First-principles data

compound  case  theory  remark  H_rel (298 K, separated reactants as zero) [kJ mol⁻¹]
reactant complex of the gas-phase ligand exchange Al(CH3CH(CH3)O)(CH3)2 + AlCl3 → Al(CH3CH(CH3)O)(CH3)Cl + Al(CH3)Cl2  spin multiplicity 1  PW6B95-D3(BJ)//ωB97X-D3(BJ)  not checked against measurements  -229.3
the reactant complex of the gas-phase ligand exchange Rh(CH2CHCH2)3 + Al(C2H5)3 → Rh(CH2CHCH2)2(C2H5) + Al(CH2CHCH2)(C2H5)2  singlet  r2SCAN-D4//ωB97X-D3(BJ)  not checked against measurements  -23.5
reactant complex of the gas-phase abstraction Ru(dmbd)(CO)3 + CH3 → Ru(CH3C(CH2)C(CH2)CH2)(CO)3 + CH4  doublet; dmbd: 2,3-dimethylbutadiene  ωB97M-V//ωB97X-D3(BJ)  not checked against measurements  -5.3
ligand-exchange intermediate for ZrF4(g) + Al(CH3)3(g) → Zr(CH3)F3(g) + Al(CH3)2F(g)  singlet state, old and new bonds both present  PW6B95-D3(BJ)//ωB97X-D3(BJ)  not checked against measurements  -94.3
product complex of the gas-phase silylation Mo((CH3)3CN)2(N(CH3)2)2 + SiH4 → Mo((CH3)3CN)2(N(CH3)2)(SiH3) + HN(CH3)2  spin multiplicity 1  ωB97M-V//ωB97X-D3(BJ)  not checked against measurements  -11.6
reactant complex of the gas-phase addition MoO2(acac)2 + H2O → MoO(acac)2(OH)2  singlet; acac: acetylacetonate  ωB97M-V//ωB97X-D3(BJ)  not checked against measurements  -29.6
product complex of the gas-phase protolysis Cu(Me-amd) + CH3OH → Cu(CH3O) + HMe-amd  singlet; HMe-amd: N,N'-dimethylacetamidine, Me-amd: N,N'-dimethylacetamidinate  PW6B95-D3(BJ)//ωB97X-D3(BJ)  not checked against measurements  -131.7
the reactant complex of the gas-phase reaction HfI4 + SiF(OSiH3)3 → HfFI3 + SiI(OSiH3)3  singlet; second reactant: a molecular model of a fluoride; surface modeled: silica  r2SCAN-D4//ωB97X-D3(BJ)  not checked against measurements  -22.4